[r2SCAN] ZrReSe4 [P-1]: DOS within ~0.4 eV of EF = 0.445 states/eV per atom
[r2SCAN] rhombohedral Al₄C₅Ti₂ [R3̄m, rhombohedral], V_Ti⁰, vs. pure elements, 33 atoms/cell: formation energy E_f = 8.16 eV
[r2SCAN] Mg4Pd2GaAl [P-6m2], Au substituting for Pd (next to 3 Al and 8 Mg), 1 in 8: unit-cell parameter a = 4.395 Å, lattice constant c = 8.631 Å, average nearest-neighbor distance at the 11-coordinate dopant site = 2.834 Å, volume change per atom = 0.363 %
[PET-OMAD-S (machine-learned potential)] orthorhombic Ag₂CdS₂Se₂Si [Fmm2, orthorhombic]: E_form = -0.38 eV/atom
[PBEsol] NiCu3 [I4/mmm], (100) surface, 8.9 Å film: workfunction = 4.84 eV
[PBEsol] UAl3 [Pm-3m], (111) surface, 9.7 Å film (remark: not the ground state; doubtful): workfunction = 3.64 eV
[mTASK] Se [Pm-3m], I substituting for Se, 1 in 32: DOS within ~0.4 eV of EF = 0.466 states/eV per atom
[HISS] monoclinic O₄VZr [P2/c, monoclinic] (remark: doubtful): calculated maximum gap around the Fermi energy = 3.635 eV
[r2SCAN] tI32-BaGe₃, La_Ba (12-fold site), sublattice concentration 1/8: DOS within ~0.4 eV of EF = 0.370 states/eV per atom
[PBEsol] tetragonal GaIn₅S₈ [I4̄, tetragonal], V_S⁰ (next to 4 In), 28-atom supercell: DOS within ~0.4 eV of EF = 0.190 states/eV per atom
[TASK] rhombohedral AlO₃Pr: largest single-site spin moment (m_max) = 1.845 μ_B
[r2SCAN+SOC] YRu2 [P63/mmc], (10-10) surface, 4.5 Å film: workfunction = 3.06 eV